bare W(110) surface, H2O adsorbed on a full inhibitor layer of hexafluoroacetylacetone (enol) (bound by Hhfac → C5HO2F6* + ½ H2; 2.0 per nm²), 1.48 nm² supercell, gas pressure 10 Pa by transition-state theory on rev-vdW-DF2//r2SCAN+rVV10 (remark: r2SCAN+rVV10 missed its lab check on layers' densities and losses) → log10 of the equilibrium site occupancy (fraction of sites) by the intact molecule at 250 °C, neglecting reactions -2.9
amorphous HfO₂ film surface with an areal OH density of 6.7/nm², HfCl4 adsorbed on a full inhibitor layer of pyrrole (bound by pyrrole + OH* → C4H4N* + H2O; 3.3 per nm²), 1.19 nm² supercell, gas pressure 10 Pa by transition-state theory on optB88-vdW//r2SCAN+rVV10 (remark: not checked against measurements; one patch of a glass that a learned potential made; with estimated vibrations) → log10 of the equilibrium site occupancy (fraction of sites) by the intact molecule at 250 °C, neglecting reactions -4.5
amorphous SiO2 with 4.1 OH per nm², (benzene)(1,3-cyclohexadiene)ruthenium adsorbed, 1.45 nm² cell, gas at 10 Pa by transition-state theory on optB88-vdW//r2SCAN+rVV10 (remark: not checked against measurements; one patch of a glass that a learned potential made; the slab has a lower form) → log10 of the equilibrium site occupancy (fraction of sites) by the intact molecule at 250 °C, neglecting reactions -2.7
bare TiN(100), acetic acid adsorbed, 1.16 nm² cell, gas at 10 Pa by transition-state theory on r2SCAN+rVV10 (remark: not checked against measurements; its electronic state is in doubt) → log10 of the equilibrium site occupancy (fraction of sites) by the intact molecule at 250 °C, neglecting reactions -1.5
bare Mo(110) surface, MoO2Cl2 adsorbed on a full inhibitor layer of N,N-dimethylaniline (bound by PhNMe2 → C8H10N* + ½ H2; 2.0 per nm²), 1.54 nm² supercell, gas pressure 10 Pa by transition-state theory on optB88-vdW//r2SCAN+rVV10 (remark: not checked against measurements; with estimated vibrations) → log10 of the equilibrium site occupancy (fraction of sites) by the intact molecule at 400 °C, neglecting reactions 0.0
wurtzite CoO(0001) with 5.7 bridging OH per nm² (a model of cobalt's native oxide), MoCl5 adsorbed on a full inhibitor layer of acetic acid (bound by AcOH + OH* → C2H3O2* + H2O; 5.7 per nm²), 1.40 nm² cell, gas at 10 Pa by transition-state theory on r2SCAN+rVV10 (remark: not checked against measurements; its electronic state is in doubt; the adsorbed precursor is ionized, so this holds only at about one per cell; with estimated vibrations) → log10 of the equilibrium site occupancy (fraction of sites) by the intact molecule at 400 °C, neglecting reactions -6.4
amorphous TiO₂ film surface with an areal OH density of 4.1/nm², tricarbonyl(trimethylenemethane)ruthenium adsorbed on a full inhibitor layer of 3-hexyne (bound by hexyne + H* → C6H11*; 2.7 per nm²), less one molecule per cell,, 1.46 nm² supercell, gas pressure 10 Pa by transition-state theory on ωB97M-V//r2SCAN+rVV10 (remark: not checked against measurements; one patch of a glass that a learned potential made; with estimated vibrations) → log10 of the equilibrium site occupancy (fraction of sites) by the intact molecule at 250 °C, neglecting reactions -7.0
NH₂/NH-terminated amorphous Si₃N₄ (4.3 NH₂/nm², 4.3 NH/nm²), tricarbonyl(trimethylenemethane)ruthenium adsorbed on a full inhibitor layer of dichlorodimethylsilane (bound by SiMe2Cl2 + H* → SiC2H6Cl* + HCl; 2.6 per nm²), less one molecule per cell,, 1.16 nm² supercell, gas pressure 10 Pa by transition-state theory on HSE06-D3(BJ)//r2SCAN+rVV10 (remark: not checked against measurements; one patch of a glass that a learned potential made; the slab has a lower form; with estimated vibrations) → log10 of the equilibrium site occupancy (fraction of sites) by the intact molecule at 250 °C, neglecting reactions -8.5
Si(100)-(2×1):H with one H per dimer atom, MoO2Cl2 adsorbed on a full inhibitor layer of butylphosphonic acid (bound by BuPO3H2 + H* → PC4H10O3* + H2; 5.1 per nm²), less one molecule per cell,, 1.18 nm² supercell, gas pressure 10 Pa by transition-state theory on rev-vdW-DF2//r2SCAN+rVV10 (remark: not checked against measurements; with estimated vibrations) → log10 of the equilibrium site occupancy (fraction of sites) by the intact molecule at 400 °C, neglecting reactions -8.8
bare Ru(0001) surface, tricarbonyl(trimethylenemethane)ruthenium adsorbed on a full inhibitor layer of N,N-dimethylaniline (bound by PhNMe2 → C8H10N* + ½ H2; 1.9 per nm²), 1.57 nm² supercell, gas pressure 10 Pa by transition-state theory on rev-vdW-DF2//r2SCAN+rVV10 (remark: not checked against measurements; with estimated vibrations) → log10 of the equilibrium site occupancy (fraction of sites) by the intact molecule at 250 °C, neglecting reactions -10.0
bare Cu(111) surface, isopropoxodimethylaluminium adsorbed on a full inhibitor layer of acetic acid (bound by AcOH → C2H3O2* + ½ H2; 6.7 per nm²), less one molecule per cell,, 1.48 nm² supercell, gas pressure 10 Pa by transition-state theory on optB88-vdW//r2SCAN+rVV10 (remark: not checked against measurements; with estimated vibrations) → log10 of the equilibrium site occupancy (fraction of sites) by the intact molecule at 250 °C, neglecting reactions -2.8
amorphous Al2O3 with 7.2 OH per nm², pyrrole adsorbed, 1.11 nm² cell, gas at 10 Pa by transition-state theory on r2SCAN+rVV10 (remark: not checked against measurements; includes a surface proton's move; one patch of a glass that a learned potential made; the slab has a lower form) → log10 of the equilibrium site occupancy (fraction of sites) by the intact molecule at 250 °C, neglecting reactions -3.7
amorphous MoO₃ with 4.1 OH/nm² (model of the native oxide on Mo), MoCl5 adsorbed on a full inhibitor layer of 3-hexyne (bound by hexyne + H* → C6H11*; 2.7 per nm²), less one molecule per cell,, 1.46 nm² supercell, gas pressure 10 Pa by transition-state theory on optB88-vdW//r2SCAN+rVV10 (remark: not checked against measurements; one patch of a glass that a learned potential made; with estimated vibrations) → log10 of the equilibrium site occupancy (fraction of sites) by the intact molecule at 400 °C, neglecting reactions -7.4
a-Si₂N₂O with NH₂, OH and NH surface densities of 1.7, 3.4 and 3.4 nm⁻², SiH4 adsorbed, 1.18 nm² supercell, gas pressure 10 Pa by transition-state theory on HSE06-D3(BJ)//r2SCAN+rVV10 (remark: not checked against measurements; one patch of a glass that a learned potential made; the slab has a lower form) → log10 of the equilibrium site occupancy (fraction of sites) by the intact molecule at 250 °C, neglecting reactions -7.5
amorphous Ta2O5 with 4.7 OH per nm², tricarbonyl(trimethylenemethane)ruthenium adsorbed on a full inhibitor layer of trimethoxy(propyl)silane (bound by Si(nPr)(OMe)3 + H* → SiC5H13O2* + CH4O; 1.6 per nm²), 1.27 nm² cell, gas at 10 Pa by transition-state theory on r2SCAN+rVV10 (remark: not checked against measurements; one patch of a glass that a learned potential made; the slab has a lower form; with estimated vibrations) → log10 of the equilibrium site occupancy (fraction of sites) by the intact molecule at 250 °C, neglecting reactions -7.7
bare TiSi₂ (C54) (001), tetrakis(dimethylamido)hafnium adsorbed on a full inhibitor layer of butanethiol (bound by BuSH → C4H9S* + H*; 5.1 per nm²), less one molecule per cell,, 1.57 nm² supercell, gas pressure 10 Pa by transition-state theory on optB88-vdW//r2SCAN+rVV10 (remark: not checked against measurements; the slab has a lower form; with estimated vibrations) → log10 of the equilibrium site occupancy (fraction of sites) by the intact molecule at 250 °C, neglecting reactions -6.3
(2×1)-reconstructed Si₀.₅Ge₀.₅(100) with each dimer atom capped by one H, SiH4 adsorbed, 1.22 nm² supercell, gas pressure 10 Pa by transition-state theory on optB88-vdW//r2SCAN+rVV10 (remark: not checked against measurements; one random arrangement of the alloy) → log10 of the equilibrium site occupancy (fraction of sites) by the intact molecule at 250 °C, neglecting reactions -7.6
AlN(0001), with NH2 on three in four of the top Al atoms and NH3 on the rest, tetrakis(ethylmethylamido)hafnium adsorbed, 1.00 nm² cell, gas at 10 Pa by transition-state theory on HSE06-D3(BJ)//r2SCAN+rVV10 (remark: not checked against measurements; crowded by its periodic images; the polar slab has an unscreened field) → log10 of the equilibrium site occupancy (fraction of sites) by the intact molecule at 250 °C, neglecting reactions -6.8